First-principles data

Compound  Case  Method  Remark  Eigenvalue of the ¹³⁹La hyperfine interaction tensor with the smallest absolute value [MHz]  Middle eigenvalue of the ¹³⁹La hyperfine interaction tensor (ordered by absolute value) [MHz]  Largest-magnitude principal value of the ¹³⁹La hyperfine tensor [MHz]
A-type lanthanum sesquioxide  Hf–Hf defect pair (Hf(La)–Hf(La)), charge -1, spin 1/2, about C1 symmetry, nucleus: La with 7 O at 2.35 to 3.13 Å, 3.65 Å from the atom with the most spin  HSE  this charge is never the stable one; the cell is far too small for this state; the isotropic part lacks core polarization  40.8  41.5  64.8
monoclinic hafnium(IV) oxide  La–S defect pair (La(Hf)–S(O)), charge 0, spin 1/2, on the O site with 3 Hf at a mean 2.08 Å, about C1 symmetry, nucleus: La with 6 O at 2.24 to 2.45 Å and 1 S at 2.94 Å, part of the defect, 2.94 Å from the atom with the most spin  HSE  this charge is never the stable one; the isotropic part lacks core polarization  32.2  32.6  81.0